DFT results

rev-vdW-DF2 gives an ordered monolayer of the amine C10H6F17N (R-NH2 → RNH2*, R = 1H,1H,2H,2H-perfluorodecyl) on bare wurtzite ZnO(10-10) (1.99 molecules per nm², 1 per cell) (remark: not checked against measurements) a SAM formation energy per molecule vs the unfunctionalized surface and gas-phase precursor (negative if exothermic) of -2.20 eV and an areal reaction energy ΔE/A (uncoated surface and gas as reference, ΔE < 0 favorable) of -4.4 eV/nm². BEEF-vdW on rev-vdW-DF2 geometries gives an ordered monolayer of the sulfonic acid C4H10O3S (R-SO3H → RSO3* + H*, R = butyl, H* on a surface anion) on adsorbate-free rutile-type SnO₂(110) (1-molecule cell, 2.33 molecules/nm²) (remark: not checked against measurements; sensitive to the slab's thickness) a SAM formation energy per molecule vs the unfunctionalized surface and gas-phase precursor (negative if exothermic) of -2.76 eV. r2SCAN+rVV10 on rev-vdW-DF2 geometries gives an ordered monolayer of the thiol C6H5F9S (R-SH → RS* + H*, R = 1H,1H,2H,2H-perfluorohexyl, H* on a surface anion) on pristine m-HfO₂(001) (1-molecule cell, 3.79 molecules/nm²) (remark: not checked against measurements; the surface may rebuild to a lower form) a SAM formation energy per molecule vs the unfunctionalized surface and gas-phase precursor (negative if exothermic) of -2.29 eV. optB88-vdW on rev-vdW-DF2 geometries gives an ordered monolayer of the thiol C11H24OS (R-SH → RS* + H*, R = 11-hydroxyundecyl, H* on a surface anion) on bare GaN(10-10) (3.04 molecules per nm², 1 per cell) (remark: not checked against measurements) a SAM formation energy per molecule vs the unfunctionalized surface and gas-phase precursor (negative if exothermic) of -4.08 eV. BEEF-vdW on rev-vdW-DF2 geometries predicts that an ordered monolayer of the silanetriol C6H8O3Si (O-H* + R-Si(OH)3 → O-Si(OH)2R* + H2O, R = phenyl) on hydroxylated α-Al₂O₃(11̄02) surface, 4.1 terminal OH groups and 4.1 bridging OH groups per nm² (2-molecule cell, 4.11 molecules/nm²) (remark: not checked against measurements; the silanes aren't cross-linked; protons moved, so the layer isn't quite the equation's product) has a SAM formation energy per molecule vs the unfunctionalized surface and gas-phase precursor (negative if exothermic) of -1.76 eV. r2SCAN+rVV10 on rev-vdW-DF2 geometries predicts that an ordered monolayer of the thiol C6H6S (R-SH → RS* + ½ H2, R = phenyl) on clean RuAl(110) surface (2-molecule cell, 3.19 molecules/nm²) (remark: not checked against measurements; r2SCAN+rVV10's magnetism here may be an artefact; a ring has leant over, and binds through its carbons) has a SAM formation energy per molecule vs the unfunctionalized surface and gas-phase precursor (negative if exothermic) of -2.97 eV. rev-vdW-DF2 predicts that an ordered monolayer of the amine C10H6F17N (R-NH2 → RNH2*, R = 1H,1H,2H,2H-perfluorodecyl) on bare Cu(110) substrate (2-molecule cell, 3.19 molecules/nm²) (remark: not checked against measurements; a thicker slab binds a little more weakly) has a SAM formation energy per molecule vs the unfunctionalized surface and gas-phase precursor (negative if exothermic) of -1.52 eV and an areal reaction energy ΔE/A (uncoated surface and gas as reference, ΔE < 0 favorable) of -4.8 eV/nm². BEEF-vdW on rev-vdW-DF2 geometries predicts that an ordered monolayer of the carboxylic acid C12H25NO2 (R-COOH → RCOO* + H*, R = 11-aminoundecyl, H* on a surface anion) on bare rutile TiO2(110) (3.49 molecules per nm², 2 per cell) (remark: not checked against measurements; sensitive to the slab's thickness; protons moved, so the layer isn't quite the equation's product) has a SAM formation energy per molecule vs the unfunctionalized surface and gas-phase precursor (negative if exothermic) of -1.98 eV. r2SCAN+rVV10 on rev-vdW-DF2 geometries gives an ordered monolayer of the phosphonic acid C8H19O3P (R-PO(OH)2 → RPO3H* + H*, R = octyl, H* on a surface anion) on adsorbate-free rutile-type GeO₂(110) (3-molecule cell, 4.2 molecules/nm²) (remark: not checked against measurements; sensitive to the slab's thickness; not every molecule is bonded to the surface; a proton has passed between the heads, so the equation gives their average form) a SAM formation energy per molecule vs the unfunctionalized surface and gas-phase precursor (negative if exothermic) of -3.30 eV. rev-vdW-DF2 gives an ordered monolayer of the phosphonic acid C6H2F5O3P (R-PO(OH)2 → RPO3H* + ½ H2, R = pentafluorophenyl) on bare Ag(111) (2.78 molecules per nm², 1 per cell) (remark: not checked against measurements) a SAM formation energy per molecule vs the unfunctionalized surface and gas-phase precursor (negative if exothermic) of -1.35 eV, an areal reaction energy ΔE/A (uncoated surface and gas as reference, ΔE < 0 favorable) of -3.8 eV/nm² and a work function of the surface without the monolayer of 4.77 eV. BEEF-vdW on rev-vdW-DF2 geometries gives an ordered monolayer of the phosphonic acid C18H39O3P (R-PO(OH)2 → RPO3H* + ½ H2, R = octadecyl) on bare Al(111) substrate (2-molecule cell, 4.15 molecules/nm²) (remark: not checked against measurements; a thicker slab binds a little more weakly) a SAM formation energy per molecule vs the unfunctionalized surface and gas-phase precursor (negative if exothermic) of -3.10 eV. BEEF-vdW on rev-vdW-DF2 geometries predicts that an ordered monolayer of the phosphonic acid C18H39O3P (R-PO(OH)2 → RPO3H* + ½ H2, R = octadecyl) on bare CoSi2(111), ending in a Si-Co-Si trilayer (4.1 molecules per nm², 2 per cell) (remark: not checked against measurements; a proton has passed between the heads, so the equation gives their average form; includes a rearrangement of the surface) has a SAM formation energy per molecule vs the unfunctionalized surface and gas-phase precursor (negative if exothermic) of -2.88 eV. optB88-vdW on rev-vdW-DF2 geometries predicts that an ordered monolayer of the carboxylic acid C9H18O2 (R-COOH → RCOO* + ½ H2, R = octyl) on bare W₂N(001) crystallizing in the tetragonal β-Mo₂N type (2-molecule cell, 3.64 molecules/nm²) (remark: not checked against measurements; the uncoated surface has a lower, rebuilt form) has a SAM formation energy per molecule vs the unfunctionalized surface and gas-phase precursor (negative if exothermic) of -3.63 eV. r2SCAN+rVV10 on rev-vdW-DF2 geometries gives an ordered monolayer of the phosphonic acid C18H39O3P (R-PO(OH)2 → RPO3H* + H*, R = octadecyl, H* on a surface anion) on clean RuO₂(110) surface (2-molecule cell, 3.4 molecules/nm²) (remark: not checked against measurements; r2SCAN+rVV10's magnetism here may be an artefact; a proton has passed between the heads, so the equation gives their average form; without spin, though the layer may be magnetic) a SAM formation energy per molecule vs the unfunctionalized surface and gas-phase precursor (negative if exothermic) of -4.72 eV. r2SCAN+rVV10 on rev-vdW-DF2 geometries predicts that an ordered monolayer of the phosphonic acid C11H25O3P (R-PO(OH)2 → RPO3H* + ½ H2, R = undecyl) on bare Ta(110) substrate (2-molecule cell, 3.72 molecules/nm²) (remark: not checked against measurements) has a SAM formation energy per molecule vs the unfunctionalized surface and gas-phase precursor (negative if exothermic) of -4.25 eV and a work function of the surface without the monolayer of 5.00 eV. r2SCAN+rVV10 on rev-vdW-DF2 geometries predicts that an ordered monolayer of the alcohol C4H10O (R-OH → RO* + H*, R = butyl, H* on a surface anion) on bare MgO(100) (3.79 molecules per nm², 1 per cell) (remark: not checked against measurements; protons moved, so the layer isn't quite the equation's product) has a SAM formation energy per molecule vs the unfunctionalized surface and gas-phase precursor (negative if exothermic) of -1.06 eV.